| formula | case | theory | remark | result |
|---|---|---|---|---|
| bare Si(100), with buckled dimers (p(2×2)) | reaction HfCp(NMe2)3 → Hf(C5H5)(NMe2)2* + NMe2* (dissociative adsorption), 1.18 nm² cell | HSE06-D3(BJ)//r2SCAN+rVV10 | r2SCAN+rVV10 missed its lab check on barriers; a barrierless path may exist; a higher saddle may lie on the way; a lower path may exist; the saddle covers only a later part of the step | ΔE‡ (from the start of the path) 0.12 eV; ΔE‡ measured from the infinitely separated reactants -2.42 eV; reverse activation barrier E_a(rev) 0.68 eV; energetic span δE, max(E_j − E_i) with state j after state i 0.12 eV |
| OH-functionalized amorphous SiO2 (4.1 groups/nm²) | reaction O-H* + SiH3(NiPr2) → O-SiH2(NiPr2)* + H2 (first ligand exchange), periodic cell with a 1.45 nm² cross section | HSE06-D3(BJ)//r2SCAN+rVV10 | r2SCAN+rVV10 missed its lab check on barriers; one patch of a glass that a learned potential made | activation energy E_a measured from the adsorbed state 1.45 eV; energy of the activated complex with the isolated reactants taken as zero 0.49 eV; E_a,rev (from adsorbed products) 1.93 eV |
| amorphous Si3N4 with 4.3 NH2 and 4.3 NH per nm² | reaction Ru(dmbd)(CO)3 → Ru(dmbd)(CO)2* + CO (Ru(dmbd)(CO)3 = tricarbonyl(2,3-dimethylbutadiene)ruthenium), 1.16 nm² cell | ωB97M-V//r2SCAN+rVV10 | r2SCAN+rVV10 missed its lab check on barriers; its edge-sharing tetrahedra may be unusually reactive; one patch of a glass that a learned potential made; the slab has a lower form | activation barrier relative to the adsorbed state 2.08 eV; transition-state level, with the zero of energy at the separated reactants 1.24 eV |
| otherwise H-covered Si(001)-2×1, with its top layer of Ge | reaction Cl* + H* → HCl(g) (recombinative desorption) at the two atoms of one dimer (Ge-Cl and Ge-H), 2.36 nm² cell | ωB97M-V//r2SCAN+rVV10 | r2SCAN+rVV10 missed its lab check on barriers; no saddle was found | ΔE‡ 2.29 eV |
| amorphous HfO2 with 6.7 OH per nm² | reaction C6H5S* + H2O → PhSH + OH* at a full inhibitor layer of benzenethiol (bound by PhSH + OH* → C6H5S* + H2O; 4.2 per nm²), 1.19 nm² cell | ωB97M-V//r2SCAN+rVV10 | r2SCAN+rVV10 missed its lab check on layers' densities and losses; a higher saddle may lie on the way; an unconfirmed saddle; one patch of a glass that a learned potential made; the top comes before the co-reactant splits | activation barrier relative to the adsorbed state 1.38 eV; transition-state level, with the zero of energy at the separated reactants 0.24 eV |